DFT results

gaseous CH2Ph, name: benzyl radical by ωB97M-V//ωB97X-D3(BJ) → C 2p share of the orbital emptied by vertical ionization 100 %, root-mean-square radius of the orbital emptied by vertical ionization 2.1 Å
gaseous Ta(vinyl)F4, name: tetrafluoro(vinyl)tantalum by ωB97M-V//ωB97X-D3(BJ) → C 2p share of the orbital emptied by vertical ionization 90 %, share of the orbital emptied by vertical ionization that lies outside the free atoms' occupied shells 4 %, root-mean-square radius of the orbital emptied by vertical ionization 1.4 Å
gaseous tBuF, name: tert-butyl fluoride by ωB97M-V//ωB97X-D3(BJ) → C 2p share of the orbital emptied by vertical ionization 58 %, F 2p share of the orbital emptied by vertical ionization 25 %, H 1s share of the orbital emptied by vertical ionization 13 %, root-mean-square radius of the orbital emptied by vertical ionization 1.7 Å
gaseous BaMe2, name: dimethylbarium by ωB97M-V//ωB97X-D3(BJ) → C 2p share of the orbital emptied by vertical ionization 78 %, C 2s share of the orbital emptied by vertical ionization 8 %, share of the orbital emptied by vertical ionization that lies outside the free atoms' occupied shells 9 %, root-mean-square radius of the orbital emptied by vertical ionization 2.3 Å